Cs2AuCuSeS (space group P1); HSE06 hybrid DFT; bulk modulus 14 GPa